DFT results

crystal & symmetry & case & theory & remark & result \\
\hline
Ni2Al3 & P-3m1 & - & PBEsol on rescaled r2SCAN geometries & not checked against measurements & bulk ballistic conductance per area at 300 K (along [10-10]) 0.605 ×10¹⁵ S/m² \\
wurtzite AlN(0001) capacitor with short-circuited Pt(111) electrodes & - & 8 cation planes thick, fcc Pt strained to fit the film, abrupt single-domain model, with 1 N added for each outermost cation at its top interface, polarized toward the top interface, at the interface that the polarization points toward & r2SCAN+rVV10 & not checked against measurements; an electrode reconstructed & distance from the film's outermost cations to the electrode's first plane 3.37 Å; buckling of the electrode's first plane 0.24 Å; Bader charge of the nearer half of the electrode 3.24 e/nm²; mean Bader charge of the film's outermost N -1.61 e; greatest height of the film's N beyond its outermost cations 2.07 Å \\